First-principles data

Formula & Case & Theory & Remark & Result \\
\hline
hydroxylated α-Al$_2$O$_3$(0001) (15.3 bridging OH/nm²) & surface O atom (bonded to H and 2 Al, and to Ti of the adsorbate; donating 2 H bonds to O; 0.1 Å above the adsorbate-free surface's top heavy atom) beside intact adsorbed Ti(OiPr)4, adsorbed at an areal density of 0.73/nm² & r2SCAN on r2SCAN+rVV10 geometries & - & Bader charge of O (ground state) -1.49 e; Bader charge of O (with the core hole, counting its charge) -0.94 e \\
Hf$_{0.5}$Zr$_{0.5}$O$_2$ in space group Pca2₁ (No. 29) & (111) film under 0% biaxial strain, one quasirandom Hf$_{16}$Zr$_{16}$O$_{64}$ supercell, lowest of the unconstrained polarization-reversal paths found, 32 f.u. reversed & HSE06 on r2SCAN+rVV10 geometries & not checked against measurements & switching barrier 67.6 meV per formula unit \\
Ru(0001) (clean surface) & (2,4-dimethylpentadienyl)(ethylcyclopentadienyl)ruthenium adsorbed on a full inhibitor layer of bis(dimethylamino)dimethylsilane (bound by SiMe2(NMe2)2 → SiC6H17N2* + ½ H2; 1.9 per nm²), less one molecule per cell,, in-plane cell area 1.57 nm² & r2SCAN+rVV10 & - & shortest distance from the molecule's H to the surface's Ru 2.31 Å; height of the precursor's Ru above the undisturbed layer's top heavy atom -0.1 Å; net Bader charge of the adsorbed molecule -0.08 e \\
amorphous In-Ga-Zn oxide (In:Ga:Zn = 1:1:4) & O atom (neighbours Ga at 1.93 Å (which has 3 O), Ga at 1.93 Å (4 O), Zn at 2.00 Å (5 O), Zn at 2.12 Å (4 O); 2.09 Å from the defect) at an O vacancy (charge +1; the missing O was bonded to 2 Ga and 1 Zn; nearest metals Ga at 1.6 Å, Zn at 1.8 Å, Ga at 2.0 Å, Ga at 3.3 Å and Ga at 3.4 Å) & LAK on r2SCAN geometries & a learned potential made the glass; it may ionize in a larger cell; this form is never the stable one in HSE06 & net s spin on the atom (in its PAW sphere) 0.008 electrons; net p spin on the atom (in its PAW sphere) 0.034 electrons \\
elementary step CH$_2$CH$_2$OH* + * → CH$_2$CHOH* + H* on Co(0001) & - & r2SCAN+rVV10//rev-vdW-DF2 & not checked against measurements & reaction energy (each species adsorbed separately) -0.35 eV \\
Si$_{40}$C$_{44}$H$_{60}$ model of a-SiC:H at 42 at% H & reaction Si-CH3 + NH3 → Si-NH2 + CH4 of one molecule with one Si-CH3 bond, one representative site: d(Si–C) = 1.89 Å, attacked Si neighbors 4 C, leaving C neighbors 3 H + 1 Si, ∠Si–C–X = 111°, 111°, 112° from this bond & r2SCAN+rVV10 & the glass is a bond-switching model & zero-point correction to the energy of the molecule beside the bond before it reacts (relative to the free gas and the empty glass) 0.13 eV; zero-point correction to the transition-state energy (relative to the free gas and the empty glass) 0.02 eV; zero-point correction to the reaction energy (from the free gas and the empty glass, with the by-product removed to the gas) 0.00 eV \\
bare TiN(100) & inhibitor layer of 1,2-ethanedithiol (bound by ethanedithiol → C2H5S2* + ½ H2), 1.78 nm² cell, 0.6 molecules per nm² & r2SCAN+rVV10 & - & mean length of the S-Ti bonds to the surface 2.59 Å; mean Bader charge of a molecule's largest adsorbed fragment -0.67 e; change in the cell's dipole moment from the uninhibited surface (positive if its positive end points outward) -0.32 e Å \\
InGaZnO$_4$ quenched into the amorphous state at 3 K ps⁻¹ & O atom (bonded to 2 In and 1 Ga; 3.57 Å from the defect) at an O vacancy holding two H (charge +2; as one H on metal and a hydroxyl; the missing O was bonded to 2 In and 1 Ga; nearest metals Ga at 1.9 Å, In at 2.0 Å, In at 2.3 Å, Ga at 3.3 Å and Zn at 3.6 Å) & HSE06 on r2SCAN geometries & such values missed their lab check; a learned potential made the glass & quadrupole coupling C_Q of ¹⁷O 4.11 MHz \\
non-crystalline In$_2$O$_3$ & In atom (bonded to 5 O at 2.03 to 2.24 Å), defect-free, melt-quenched sample 2 & r2SCAN with semicore states & such values missed their lab check, which had only other elements; a learned potential made the glass & quadrupole coupling C_Q of ¹¹⁵In -182 MHz \\
gaseous (N,N'-diisopropylacetamidinato)copper dimer ([Cu(iPr-amd)]2) & C atom (bonded to 3 H and C; C-C 1.51 Å; one of 2 alike), isolated gas-phase molecule & PBEsol ΔSCF on r2SCAN+rVV10 geometries & its lab check passed, but lacked some of these elements & core-level C 1s binding energy (from the vacuum level, calibrated to one measured line) 290.37 eV; core-level C 1s binding-energy shift (relative to C bonded to 4 H in gaseous CH4) -0.47 eV \\
cubic diamond (C) & N on a lattice site complexed with interstitial H (N$_{C}$–H$_{i}$), charge +1, spin 1/2, about C3v symmetry, nucleus: C with 4 C at 1.52 to 1.54 Å, 3.66 Å from the atom with the most spin, mean of 3 alike & r2SCAN on HSE06 geometries & - & net spin on the atom (in its Voronoi cell) 0.012 electrons \\
reaction SiClBrI(g) + e⁻ → SiClI⁺(g) + Br(g) + 2e⁻ & - & PBE0-D3(BJ)//ωB97X-D3(BJ) & not checked against measurements & thermochemical threshold energy at 0 K 11.36 eV \\
wurtzite AlN containing 4.17 at.% lanthanum relative to total cations & no applied stress, one SQS realization with cell contents Al$_{46}$La$_2$N$_{48}$ & r2SCAN+rVV10 & the same calculation in HSE06 missed its lab check & theoretical band gap (counting any defect levels) 4.0 eV \\
gaseous C6H4N3 (SMILES c1ccc2c(c1)[N]N=N2) & - & ωB97M-V//ωB97X-D3(BJ) & not checked against measurements; a ground state's spin is unsure & adiabatic ionization energy 9.08 eV \\
SiCl4 adsorbed on bare 4H-SiC(11-20) & coverage 0.93 per nm², reacted: split into SiCl3 (on C and Si) and Cl (on Si), 1 Si-Cl bond opened & RPBE-D3//r2SCAN+rVV10 & the same calculation in r2SCAN+rVV10 missed its lab check; other products may be lower & reactive adsorption energy from the gas (negative if exothermic) -2.87 eV \\
bare tetragonal SrTiO3(001), TiO2-ended & surface Ti atom (bonded to 5 O; 0.1 Å below the surface's top heavy atom; one of 8 alike) & r2SCAN ΔSCF on r2SCAN+rVV10 geometries & its lab check passed, but had no case like this; the real surface's full reconstruction is left out; less sure for a transition metal in a compound & core-level Ti 2p3/2 binding-energy shift (relative to the substrate's own line) -0.26 eV; initial-state part of the Ti 2p3/2 shift (relative to the substrate's own line) -0.37 eV; final-state (screening) part of the Ti 2p3/2 shift (relative to the substrate's own line) 0.11 eV \\
reaction GeCl$_2$(NH$_2$)(g) + e⁻ → GeCl$_2$⁻(g) + NH$_2$(g) & - & r2SCAN-D4//ωB97X-D3(BJ) & not checked against measurements & thermochemical threshold energy at 0 K 0.15 eV \\
gas-phase electron-impact dissociative ionization e + W(CO)$_2$(NH$_3$) → W(CO)(NH$_3$)⁺ + CO + 2e & - & ωB97M-V//ωB97X-D3(BJ) & not checked against measurements & thermochemical threshold energy at 0 K 7.71 eV \\
Al-for-Zr substitution in a monoclinic ZrO$_2$(010) stack with TiN(001) electrodes on both sides and 5.5 extra O per nm² & in monoclinic ZrO$_2$, 5.9 Å from the outermost electrode layer at interface 1, site with 7 O nearest neighbours, areal density 9.2×10¹³ cm⁻² & HSE06 & one site in one model & charge state at the electrode's Fermi level -1 e; number of Bader electrons that the electrode gains from the defect -0.40; length of the Al atom's shortest bond, to O 1.89 Å; Bader charge of the Al atom 2.59 e \\
chromium-doped tetragonal ZrO$_2$ (space group P42/nmc) with Cr on 12.5% of its cation sites and compensating vacancies on 3.12% of its O sites & no applied stress, one SQS realization with cell contents Zr$_{28}$Cr$_4$O$_{62}$ & r²SCAN & the same calculation in r2SCAN+rVV10 missed its lab check; the tetragonal cell is distorted, and is tetragonal only on average & mean static permittivity (at fixed strain) 29.6; lowest principal static permittivity (at fixed strain) 23.3; middle principal static permittivity (at fixed strain) 27.8; highest principal static permittivity (at fixed strain) 37.8 \\
monolayer MoS$_2$ with an adsorbed Sn_6 cluster & most stable horizontal arrangement & r2SCAN+rVV10 & - & shortest Sn-Sn distance within the cluster 2.83 Å; shortest distance to a surface S atom 3.08 Å; net Bader charge on the cluster 0.67 e; net Hirshfeld spin moment on the cluster 1.2 μB; adhesion energy against the free cluster frozen in this shape (positive if bound) 1.31 eV \\
amorphous In-Ga-Zn-O (In:Ga:Zn = 4:1:1) & O atom (bonded to 2 Ga and 1 Zn; 2.85 Å from the defect) at an O vacancy (charge 0; the missing O was bonded to 2 In and 2 Ga; nearest metals Ga at 1.5 Å, Ga at 1.7 Å, In at 2.3 Å, In at 2.4 Å and Ga at 3.4 Å) & r²SCAN & not checked against measurements; a learned potential made the glass; the structure isn't a minimum in HSE06; with the core hole its sign may differ & initial-state O 1s binding-energy shift (relative to its element's mean in the defect-free film) -0.14 eV; initial-state O 1s binding-energy shift (relative to the same atom without the defect) 0.06 eV \\
non-crystalline Ga$_2$O$_3$ & O atom (of those within 4 Å) whose 1s level changes most at an O vacancy (charge 0) & r2SCAN with half a core hole & such values missed their lab check; a learned potential made the glass; some sites include a lasting rearrangement of the glass & centroid of the O K-edge absorption (over 528 to 548 eV, with 1 eV broadening, calibrated to ZnO's measured peak, mean over 17 sites) 539.16 eV; centroid of the O K-edge absorption (over 528 to 548 eV, with 1 eV broadening, calibrated to ZnO's measured peak, lowest of 17 sites) 538.60 eV; centroid of the O K-edge absorption (over 528 to 548 eV, with 1 eV broadening, calibrated to ZnO's measured peak, highest of 17 sites) 539.60 eV; scatter (1σ) of the centroid of the O K-edge absorption (over 17 sites) 0.33 eV; centroid of the O K-edge absorption (over 528 to 548 eV, with 1 eV broadening, calibrated to ZnO's measured peak, mean over the 12 sites where it's bonded to 3 Ga) 539.20 eV; centroid of the O K-edge absorption (over 528 to 548 eV, with 1 eV broadening, calibrated to ZnO's measured peak, mean over the 3 sites where it's bonded to 4 Ga) 539.18 eV \\
β-Si$_3$N$_4$(0001) with 6.0 NH$_2$/nm² and 6.0 NH/nm² & band of the N-H stretch of hydrogen-bonded NH2 bonded to Hf and Si (one mode per cell) at the reacting site after the step N-H* + Hf(OMe)4 → N-Hf(OMe)3* + MeOH, 1.5 nm² per periodic cell & rev-vdW-DF2 & the product may have lower forms & mean length of the stretching bonds 1.035 Å \\